Relaxed structures from a DFT study of interstitial Ag in B4C (Cm)

They can include metastable forms and reference structures, such as a clean host or a free molecule. Learned potentials proposed many of the starting structures, and made any amorphous part.

A periodic cell (AgB96C24, charge +1), relaxed in r2SCAN with forces of up to 0.13 eV/Å left:
121
Lattice="-4.8622 0 8.8409 -8.7521 -5.594 -0.0004 8.7521 -5.594 0.0004" pbc="T T T"
B -4.385 -8.387 0.019
B -8.746 -5.589 0.032
C -7.014 -5.597 0.007
B 0.005 -5.589 0.034
C 1.736 -5.577 0.006
B -4.375 -2.791 0.032
C -2.643 -2.79 0.008
B -3.516 -6.944 0.545
B 5.24 -4.232 0.546
B 0.882 -9.751 0.556
B 0.884 -7.017 0.556
B 5.243 -6.949 0.562
B -3.507 -4.226 0.561
B 0.869 -4.149 0.558
B 0.872 -1.432 0.556
B -1.996 -9.294 1.338
B -1.995 -7.479 1.335
B -4.957 -7.469 1.433
B -6.373 -6.492 1.37
B 2.392 -6.478 1.366
B -6.359 -4.699 1.367
B 2.379 -4.686 1.369
B -1.994 -3.694 1.38
B 3.795 -3.705 1.435
B -1.994 -1.889 1.379
B -0.564 -10.268 1.46
B 3.805 -7.476 1.466
B -0.563 -6.501 1.462
B -0.57 -4.686 1.468
B -4.947 -3.698 1.467
B -0.569 -0.895 1.468
B -3.432 -6.96 2.282
B 0.974 -7.004 2.295
B 5.317 -6.961 2.309
B -7.781 -4.172 2.296
B -3.433 -4.214 2.308
B 0.945 -4.166 2.301
B 5.321 -4.215 2.283
B 0.946 -1.416 2.3
B -2.488 -8.384 2.729
B -6.925 -5.594 2.822
B 1.828 -5.58 2.822
B -2.562 -2.79 2.826
B -4.448 -8.384 2.855
B -8.717 -5.594 2.936
B 0.036 -5.584 2.937
B -4.35 -2.792 2.943
C 1.236 -8.385 3.083
C -3.303 -5.596 3.135
C 5.447 -5.581 3.136
C 1.026 -2.791 3.112
B -0.1 -8.387 3.473
B -4.652 -5.581 3.608
B 4.099 -5.595 3.611
B -0.313 -2.789 3.58
C -1.4 -8.383 4.009
C -5.989 -5.588 4.12
C 2.761 -5.586 4.121
C -1.627 -2.791 4.123
C -5.301 -8.383 4.313
C -9.434 -5.615 4.427
C -0.681 -5.559 4.427
C -5.048 -2.79 4.443
B -2.423 -5.564 4.456
B -6.762 -2.791 4.455
B 1.845 -2.793 4.456
B -2.424 -0.02 4.457
Ag -3.226 -8.391 4.872
B -1.436 -6.972 4.949
B -1.439 -9.799 4.95
B -5.977 -6.953 4.983
B 2.831 -6.944 4.988
B -5.917 -4.231 4.985
B 2.779 -4.224 4.984
B -1.556 -4.139 4.981
B -1.554 -1.444 4.98
B -8.813 -6.504 5.812
B -0.014 -6.472 5.821
B -8.767 -4.708 5.818
B -0.061 -4.676 5.811
B -4.417 -3.689 5.808
B -4.417 -1.897 5.807
B -7.428 -7.482 5.898
B 1.39 -7.477 5.886
B -2.989 -4.649 5.891
B -7.361 -3.699 5.886
B 1.324 -3.694 5.901
B -2.989 -0.935 5.893
B -3.006 -10.368 5.952
B -4.545 -9.458 5.998
B -4.546 -7.319 5.991
B -3.006 -6.404 5.951
B -1.46 -6.996 6.732
B 2.895 -6.966 6.733
B -10.214 -4.182 6.734
B -5.856 -4.211 6.73
B -1.479 -4.155 6.731
B -1.479 -1.429 6.729
B -5.959 -6.947 6.771
B 2.793 -4.229 6.772
B -5.056 -8.384 7.302
B -9.355 -5.599 7.253
B -0.601 -5.578 7.253
B -4.983 -2.791 7.252
B -6.848 -8.385 7.371
B -11.139 -5.61 7.376
B -2.386 -5.568 7.375
B -6.778 -2.793 7.358
C -1.365 -8.386 7.549
C -5.755 -5.566 7.578
C 2.999 -5.611 7.578
C -1.364 -2.792 7.551
B -2.707 -2.792 8.033
B -2.703 -8.384 8.06
B -7.09 -5.564 8.057
B 1.665 -5.611 8.058
C -4.049 -8.384 8.547
C -8.429 -5.585 8.544
C 0.325 -5.587 8.543
C -4.042 -2.79 8.542
C -7.544 -8.384 8.833

A periodic cell (AgB96C24, charge +1), relaxed in r2SCAN with forces of up to 0.13 eV/Å left:
121
Lattice="-4.8622 0 8.8409 -8.7521 -5.594 -0.0004 8.7521 -5.594 0.0004" pbc="T T T"
B 4.366 -8.395 0.002
B 0.875 -9.75 0.519
B -3.502 -6.955 0.526
B 0.878 -7.034 0.518
B 5.235 -6.955 0.524
B -3.513 -4.237 0.525
B 0.885 -4.164 0.512
B 5.25 -4.235 0.526
B 0.887 -1.431 0.512
B -1.989 -9.296 1.342
B -1.989 -7.491 1.34
B -6.357 -6.487 1.326
B 2.385 -6.501 1.339
B -6.368 -4.692 1.336
B 2.396 -4.706 1.325
B -1.996 -3.702 1.308
B -1.997 -1.896 1.307
B -0.564 -10.285 1.429
B -4.941 -7.482 1.428
B 3.8 -7.483 1.426
B -0.563 -6.499 1.429
B -0.562 -4.68 1.424
B -4.951 -3.709 1.426
B 3.81 -3.705 1.43
B -0.561 -0.915 1.426
B 0.952 -9.765 2.261
B -3.429 -6.97 2.271
B 0.953 -7.018 2.26
B 5.324 -6.966 2.268
B -3.426 -4.223 2.267
B 0.974 -4.176 2.255
B 5.323 -4.22 2.272
B 0.976 -1.419 2.254
B -2.513 -2.797 2.718
B -2.555 -8.391 2.787
B -6.923 -5.591 2.78
B 1.829 -5.598 2.779
B -4.344 -8.392 2.905
B -8.708 -5.584 2.894
B 0.042 -5.607 2.895
B -4.39 -2.799 2.879
C 1.236 -2.797 3.048
C 1.053 -8.391 3.077
C -3.298 -5.597 3.104
C 5.455 -5.595 3.105
B -0.107 -2.805 3.421
B -0.288 -8.39 3.54
B -4.647 -5.591 3.571
B 4.106 -5.594 3.577
C -1.419 -2.798 3.925
C -1.608 -8.391 4.075
C -5.99 -5.592 4.077
C 2.762 -5.595 4.076
B -2.411 -11.152 4.415
B -6.757 -8.393 4.416
C -5.045 -8.391 4.403
B 1.879 -8.391 4.418
C -9.42 -5.552 4.384
B -2.413 -5.632 4.415
C -0.669 -5.634 4.385
C -5.219 -2.793 4.358
B -1.544 -9.732 4.938
B -1.544 -7.051 4.937
B -5.914 -6.951 4.945
B 2.756 -6.946 4.947
B -5.991 -4.242 4.946
B -1.412 -4.233 4.884
B 2.841 -4.239 4.946
B -1.404 -1.364 4.88
Ag -3.038 -2.793 5.14
B -2.981 -10.233 5.849
B -4.413 -9.287 5.768
B -7.353 -7.483 5.845
B -4.413 -7.502 5.765
B -8.756 -6.478 5.782
B -0.057 -6.515 5.773
B -8.806 -4.678 5.769
B -0.006 -4.715 5.781
B 1.399 -3.706 5.848
B 1.321 -7.493 5.86
B -2.983 -6.549 5.85
B -3.027 -4.818 5.902
B -4.586 -3.858 5.889
B -7.428 -3.695 5.861
B -4.589 -1.739 5.886
B -3.026 -0.774 5.905
B -1.471 -9.75 6.694
B -10.201 -6.992 6.694
B -5.852 -6.972 6.692
B -1.473 -7.034 6.693
B 2.786 -6.953 6.739
B -5.963 -4.235 6.737
B -1.453 -4.198 6.696
B 2.901 -4.219 6.692
B -4.979 -8.392 7.211
B -9.346 -5.579 7.216
B -0.598 -5.61 7.218
B -6.772 -8.393 7.318
B -11.136 -5.572 7.334
B -2.387 -5.617 7.333
B -6.848 -2.796 7.342
B -5.067 -2.795 7.253
C -1.356 -8.392 7.524
C -5.753 -5.617 7.539
C 2.997 -5.574 7.542
C -1.353 -2.799 7.516
B -2.701 -8.393 7.997
B -7.085 -5.614 8.031
B 1.665 -5.574 8.032
B -2.692 -2.797 8.032
C -4.038 -8.391 8.502
C -8.426 -5.589 8.512
C 0.324 -5.599 8.514
C -4.049 -2.797 8.493
B -9.226 -8.392 8.838
C -7.498 -8.39 8.81
B -13.607 -5.595 8.836
C -11.872 -5.581 8.808
B -4.853 -5.596 8.835
C -3.118 -5.607 8.81
C -7.545 -2.798 8.808

A periodic cell (AgB96C24, charge -2, net moment 1 μB), relaxed in r2SCAN with forces of up to 0.34 eV/Å left:
121
Lattice="-4.8622 0 8.8409 -8.7521 -5.594 -0.0004 8.7521 -5.594 0.0004" pbc="T T T"
B -4.406 -8.38 0.03
B -0.035 -5.604 0.013
C -2.719 -2.839 0.032
B 4.34 -8.37 0.074
B 0.913 -9.752 0.498
B -3.514 -6.956 0.54
B 0.853 -7.026 0.533
B 0.832 -4.163 0.533
B 0.917 -1.476 0.507
B 5.123 -6.905 0.608
B 5.135 -4.267 0.578
B -3.543 -4.225 0.583
B -0.551 -10.301 1.361
B -2.044 -9.33 1.353
B -2.019 -7.513 1.354
B -6.346 -6.505 1.351
B -0.604 -6.508 1.444
B 2.348 -6.488 1.38
B -6.358 -4.693 1.365
B 2.343 -4.682 1.375
B -2.043 -3.685 1.396
B -2.052 -1.876 1.371
B -0.544 -0.929 1.388
B -4.945 -7.468 1.455
B 3.747 -7.489 1.51
B -0.618 -4.689 1.45
B -4.974 -3.704 1.481
B 3.756 -3.677 1.482
B 0.933 -9.784 2.231
B 0.952 -1.439 2.25
B -3.44 -6.967 2.288
B 0.914 -7.016 2.277
B -3.472 -4.208 2.324
B 0.9 -4.179 2.288
B 5.254 -6.923 2.383
B 5.249 -4.253 2.356
B -2.585 -8.402 2.803
B -6.936 -5.61 2.763
B 1.819 -5.592 2.821
B -2.604 -2.767 2.84
B -4.373 -8.379 2.913
B -8.708 -5.596 2.854
B -0.008 -5.595 2.921
C 1.005 -8.43 3.046
B -4.426 -2.808 2.951
C -3.336 -5.594 3.123
C 1.035 -2.795 3.103
C 5.356 -5.57 3.262
B -0.319 -8.348 3.536
B -4.685 -5.612 3.584
B -0.303 -2.77 3.602
C -1.625 -8.316 4.085
C 2.661 -5.652 4.138
C -6.033 -5.629 4.067
C -1.637 -2.753 4.123
B 4.182 -5.771 4.291
B -2.287 -11.086 4.394
B 1.791 -8.464 4.409
C -5.092 -8.36 4.376
C -9.382 -5.551 4.363
B -2.471 -5.564 4.439
C -0.741 -5.571 4.426
C -5.24 -2.904 4.382
B 1.927 -2.808 4.417
B -1.441 -9.663 4.949
B -5.966 -6.967 4.937
B -6.015 -4.29 4.926
B 2.785 -4.248 4.925
B -1.624 -6.992 4.968
B 2.462 -6.999 4.955
B -1.592 -4.126 4.975
B -1.517 -1.369 4.969
B -4.384 -9.214 5.72
B -4.464 -7.446 5.746
B -8.751 -4.724 5.748
B -4.833 -2.078 5.717
B -8.755 -6.495 5.784
B -0.147 -6.504 5.808
B -0.076 -4.69 5.806
B -7.427 -3.793 5.849
B -4.53 -3.761 5.772
C -4.206 -0.728 5.751
B -2.821 -10.08 5.859
B 1.164 -7.612 5.873
B -7.376 -7.501 5.862
B -3.061 -6.466 5.862
B -3.061 -4.662 5.86
B 1.374 -3.712 5.864
B -2.75 -0.616 5.916
B -5.803 -9.782 6.625
B -1.359 -9.67 6.705
B 2.613 -7.144 6.692
B -10.18 -6.956 6.72
B -5.883 -6.987 6.695
B -1.565 -6.978 6.722
B -5.948 -4.295 6.705
B -1.537 -4.137 6.711
B 3.618 -5.73 6.982
B -4.981 -8.374 7.184
B -9.275 -5.548 7.229
B -5.14 -2.879 7.21
B -6.775 -8.425 7.325
B -2.482 -5.565 7.333
B -0.697 -5.572 7.264
B -10.988 -5.477 7.368
B -6.925 -2.9 7.36
C -5.752 -5.647 7.529
C -1.392 -2.75 7.543
C -1.33 -8.338 7.561
B -2.691 -8.376 7.979
B -7.073 -5.588 8.028
B -2.756 -2.794 7.964
Ag 1.989 -5.608 8.276
C -4.029 -8.376 8.486
C -4.099 -2.826 8.458
C -8.393 -5.573 8.561
C -0.008 -5.592 8.642
B -13.399 -5.636 8.697
C -7.534 -8.389 8.827
C -11.758 -5.561 8.826
C -3.172 -5.582 8.835

A periodic cell (AgB252C63, charge -2, net moment 1 μB), relaxed in r2SCAN with forces of up to 0.11 eV/Å left:
316
Lattice="1.4589 0 13.2618 -10.6971 -8.391 -4.4211 10.6971 -8.391 4.4211" pbc="T T T"
B -8.321 -7.52 -3.056
B -8.335 -9.332 -3.038
B -5.371 -9.772 -2.151
B -5.371 -7.021 -2.141
B -4.49 -11.19 -1.635
B -8.891 -8.428 -1.608
B -4.495 -5.595 -1.625
B -6.288 -11.198 -1.52
B -6.296 -5.602 -1.504
C -5.246 -8.401 -1.324
B -2.201 -11.184 -0.841
B -6.588 -8.393 -0.84
B -2.189 -5.591 -0.843
C -3.542 -11.195 -0.347
C -7.924 -8.392 -0.329
C -3.535 -5.588 -0.341
C -2.671 -2.762 -0.054
C -2.635 -13.985 -0.024
B 0.002 -11.202 0.006
B -4.369 -8.403 -0.009
C -2.632 -8.404 -0.036
B 0 -0.016 0.024
B 0.961 -7.063 0.434
B 0.869 -15.365 0.547
B 0.872 -12.641 0.534
B -3.496 -12.548 0.52
B -7.873 -9.755 0.526
B -3.494 -9.834 0.517
B 0.878 -9.773 0.527
B -7.873 -7.031 0.536
B -3.483 -6.968 0.515
B -3.529 -4.212 0.504
B 0.948 -4.156 0.497
B 0.863 -1.461 0.559
B 2.479 -6.503 1.241
B -0.506 -4.633 1.211
B -1.998 -3.634 1.246
B -1.988 -14.888 1.345
B -1.989 -13.088 1.34
B -6.363 -10.29 1.34
B 2.38 -10.301 1.345
B -1.98 -9.308 1.341
B -1.953 -7.519 1.333
B -0.454 -6.561 1.35
B 2.446 -4.693 1.302
B -2.012 -1.869 1.343
B -0.568 -12.106 1.436
B 2.381 -12.105 1.35
B -0.564 -10.293 1.437
B -4.939 -9.314 1.419
B -4.944 -7.505 1.415
B -6.358 -6.496 1.358
B -0.572 -15.889 1.451
B -0.579 -0.922 1.454
B 1.126 -7.142 2.141
B -3.446 -7.006 2.245
B -3.517 -4.181 2.235
B 0.942 -15.385 2.293
B -3.425 -12.561 2.267
B 0.945 -12.623 2.28
B 5.314 -12.566 2.281
B -7.791 -9.754 2.277
B -3.424 -9.817 2.266
B 0.944 -9.78 2.287
B 5.325 -9.807 2.264
B -7.799 -7.012 2.285
B 5.341 -6.969 2.259
B 1.012 -4.217 2.268
B 5.343 -4.222 2.264
B 0.892 -1.5 2.341
B 1.977 -5.633 2.711
B -2.551 -13.982 2.786
B 1.82 -11.203 2.79
B -2.524 -8.411 2.802
B 6.203 -8.387 2.782
B -2.581 -2.739 2.796
B 0.022 -11.19 2.907
B -4.345 -8.4 2.893
B 4.406 -8.386 2.893
B 0.356 -5.877 2.934
C -3.507 -5.619 2.994
Ag -1.441 -5.017 3.02
C 1.079 -14.002 3.108
C -3.293 -11.194 3.095
C 5.432 -11.178 3.085
C -7.667 -8.385 3.111
C 1.064 -8.44 3.06
C 5.483 -5.596 3.081
C 0.965 -2.885 3.179
B -0.265 -13.983 3.577
B -4.632 -11.175 3.572
B 4.093 -11.186 3.574
B -9.015 -8.389 3.572
B 8.491 -8.389 3.582
B 4.158 -5.596 3.599
B -0.232 -7.976 3.736
B -4.677 -5.58 3.747
B -0.33 -3.195 3.959
C -1.605 -13.977 4.077
C -5.969 -11.178 4.08
C 2.763 -11.194 4.09
C -1.644 -8.45 4.109
C 7.147 -8.377 4.072
C 2.823 -5.602 4.088
C -1.712 -2.682 4.13
C -0.198 -6.518 4.233
C -6.048 -5.586 4.155
B 1.946 -13.989 4.431
C 3.68 -13.988 4.409
B -2.431 -11.2 4.427
C -0.696 -11.191 4.4
B 6.297 -11.164 4.403
B -6.807 -8.391 4.438
C -5.075 -8.386 4.406
B 1.931 -8.395 4.389
C 3.68 -8.39 4.39
B 6.333 -5.592 4.415
B 1.938 -2.807 4.421
C 3.676 -2.8 4.396
B -2.769 -5.601 4.543
B -1.554 -12.624 4.947
B -1.57 -9.763 4.927
B 2.81 -9.819 4.94
B 7.177 -9.732 4.932
B -1.691 -7.045 4.906
B 2.822 -6.97 4.943
B 7.201 -7.024 4.941
B 2.815 -12.552 4.954
B -5.931 -9.824 4.952
B -5.958 -6.957 4.985
B 2.805 -4.234 4.951
B -1.66 -4.03 5.03
B -0.048 -15.867 5.77
B 4.323 -13.083 5.774
B -0.047 -12.088 5.767
B 5.713 -12.062 5.825
B -0.052 -10.287 5.759
B 5.732 -10.256 5.83
B -4.426 -9.296 5.776
B 1.371 -9.293 5.85
B 4.323 -9.287 5.756
B -4.446 -7.503 5.811
B 4.336 -7.494 5.763
B 5.756 -6.501 5.846
B 0.019 -6.413 5.778
B 5.753 -4.683 5.847
B -0.105 -4.517 5.803
B 4.325 -3.698 5.765
B -0.052 -0.882 5.771
B 1.378 -14.891 5.862
B 1.374 -13.079 5.86
B -2.996 -12.103 5.857
B -3.001 -10.291 5.859
B -7.378 -9.309 5.866
B -7.389 -7.499 5.882
B 1.393 -7.482 5.91
B -3.052 -6.505 5.931
B -3.083 -4.639 5.919
B 1.372 -3.658 5.903
B 1.388 -1.865 5.862
B -1.481 -12.608 6.697
B 2.891 -12.564 6.703
B -5.863 -9.822 6.702
B -1.483 -9.764 6.685
B 2.894 -9.815 6.691
B 7.241 -9.74 6.684
B -5.879 -6.98 6.726
B -1.484 -7.003 6.666
B 2.913 -6.976 6.696
B 7.268 -7.009 6.689
B 2.894 -4.213 6.699
B -1.535 -4.111 6.747
B 3.773 -13.982 7.236
B -0.609 -11.185 7.208
B -4.999 -8.404 7.235
B 3.782 -8.399 7.207
B -0.624 -5.538 7.177
B 3.778 -2.79 7.213
B 1.974 -13.984 7.331
B -2.401 -11.184 7.323
B 6.317 -11.171 7.312
B 1.991 -8.401 7.326
B 10.71 -8.419 7.347
B -2.431 -5.572 7.346
B 6.35 -5.59 7.313
B 1.988 -2.777 7.337
B -6.792 -8.413 7.352
C -1.334 -13.974 7.529
C -5.713 -11.199 7.518
C 3.019 -11.187 7.523
C -1.349 -8.387 7.51
C 7.393 -8.372 7.523
C -5.746 -5.592 7.539
C 3.02 -5.595 7.515
C -1.371 -2.723 7.565
B 1.655 -5.599 7.938
B 1.673 -11.181 7.984
B -2.693 -8.364 7.967
B 6.055 -8.388 8
C 0.339 -11.193 8.502
C -4.027 -8.389 8.505
C 4.719 -8.394 8.505
C 0.33 -5.582 8.482
B -0.474 -13.983 8.849
C 1.256 -13.985 8.827
B -4.841 -11.187 8.836
C -3.113 -11.181 8.815
C 5.602 -11.18 8.826
C -7.513 -8.413 8.846
B -0.486 -8.391 8.824
C 1.252 -8.392 8.807
C 9.994 -8.373 8.832
C -3.13 -5.589 8.832
B 3.89 -5.59 8.83
C 5.627 -5.588 8.8
B -0.48 -2.777 8.849
C 1.256 -2.787 8.822
B 3.873 -11.18 8.856
B 8.256 -8.357 8.855
B -4.867 -5.6 8.855
B 0.387 -6.95 9.341
B 0.397 -15.419 9.372
B -3.963 -12.623 9.354
B 4.722 -12.611 9.403
B 0.394 -12.549 9.372
B 0.387 -9.827 9.354
B 9.118 -9.768 9.376
B -3.981 -9.746 9.365
B 4.754 -9.748 9.373
B -3.987 -7.031 9.372
B 4.771 -7.025 9.353
B 9.142 -6.936 9.37
B -4.003 -4.163 9.378
B 0.391 -4.228 9.354
B 4.773 -4.153 9.351
B 0.397 -1.352 9.372
B 1.9 -14.888 10.198
B 1.896 -13.084 10.198
B -2.464 -12.084 10.182
B 6.229 -12.06 10.225
B -2.472 -10.285 10.182
B 6.259 -10.27 10.202
B 1.891 -9.287 10.17
B 1.898 -7.489 10.169
B -2.478 -6.491 10.189
B 6.279 -6.481 10.171
B -2.486 -4.689 10.193
B 6.281 -4.69 10.171
B 1.9 -3.694 10.183
B 1.898 -1.897 10.192
B -1.046 -14.896 10.276
B -1.048 -13.078 10.278
B 3.298 -12.077 10.299
B -5.427 -10.292 10.276
B 3.305 -10.265 10.282
B -1.051 -9.299 10.263
B 7.685 -9.261 10.296
B -1.053 -7.483 10.261
B 7.698 -7.452 10.282
B -5.434 -6.52 10.287
B 3.329 -6.502 10.26
B 3.329 -4.679 10.259
B -1.054 -3.7 10.268
B -1.045 -1.88 10.278
B 0.465 -15.41 11.123
B 0.462 -12.565 11.121
B 4.81 -12.596 11.139
B 0.462 -9.817 11.103
B 4.822 -9.754 11.122
B 9.205 -9.776 11.125
B 0.461 -6.974 11.09
B 4.853 -7.011 11.096
B 9.217 -6.947 11.119
B 0.461 -4.22 11.105
B 4.851 -4.168 11.097
B 0.467 -1.372 11.121
B 1.337 -13.991 11.642
B 1.339 -8.399 11.61
B 10.089 -8.37 11.637
B 5.727 -5.589 11.613
B 1.338 -2.799 11.635
B -0.457 -13.987 11.748
B 5.683 -11.173 11.655
B -0.456 -8.396 11.732
B 8.296 -8.366 11.75
B 3.944 -5.587 11.708
B -0.464 -2.788 11.736
B 3.897 -11.177 11.762
C 0.597 -11.188 11.938
C 4.996 -8.373 11.932
C 0.604 -5.607 11.91
B 3.614 -13.995 12.443
B 7.983 -11.201 12.421
B 3.648 -8.425 12.382
B 8.015 -5.584 12.399
B 3.641 -2.782 12.408
C 2.275 -14.006 12.938
C 6.643 -11.196 12.931
C 2.31 -8.442 12.872
C 11.043 -8.383 12.927
C 6.677 -5.593 12.906
C 2.304 -2.786 12.909
C 3.189 -11.205 13.245
B 5.868 -8.396 13.247
C 7.593 -8.393 13.236
B 1.52 -5.625 13.198
C 3.261 -5.603 13.179
B 6.719 -9.835 13.784
B 6.742 -6.959 13.77
B 8.229 -9.292 14.605
B 8.235 -7.495 14.602
B 5.258 -13.092 14.708
B 5.273 -9.299 14.682
B 5.315 -7.488 14.657
B 5.301 -3.709 14.677
C 11.294 -8.393 16.375
